SnSi2O6 (C2/c), conduction-band electrons by HSE06 with spin–orbit coupling -> Seebeck coefficient at 600 K and a carrier concentration of 1e+18 cm⁻³ -491 μV/K, Seebeck coefficient at 600 K and a carrier concentration of 1e+19 cm⁻³ -296 μV/K, Seebeck coefficient at 600 K and a carrier concentration of 1e+20 cm⁻³ -123 μV/K
YCo(CN)6 (P63/mmc), conduction-band electrons by r2SCAN with spin–orbit coupling -> Seebeck coefficient at 600 K and a carrier concentration of 1e+18 cm⁻³ -692 μV/K, Seebeck coefficient at 600 K and a carrier concentration of 1e+19 cm⁻³ -494 μV/K, Seebeck coefficient at 600 K and a carrier concentration of 1e+20 cm⁻³ -301 μV/K, Seebeck coefficient at 600 K and a carrier concentration of 1e+21 cm⁻³ -139 μV/K